{"formula": "Si: the Si(001) surface with 3 O added, structure 111b45", "xc": "r²SCAN", "energy difference ΔE with respect to the starting configuration [eV]": -1.23}